DFT results

| crystal | symmetry | system | functional | result |
|---|---|---|---|---|
| Mg3H4O5 | P-3m1, trigonal | uniaxial strain ∥ [1-100]: +1.6% | PBE+D3(BJ) | direction-averaged hole mass m_h (harmonic mean) 1.242 m_e; strain energy per atom 0.941 meV atom⁻¹; uniaxial normal stress (compression negative) 2.641 GPa |
| Ta3Nb3AsP5 | Cm, monoclinic | - | PET-MAD-S 1.6 (machine-learned potential) | arithmetic mean of the Voigt and Reuss shear moduli 99.34 GPa; isotropic Young's modulus in the Voigt–Reuss–Hill (VRH) scheme 249.2 GPa |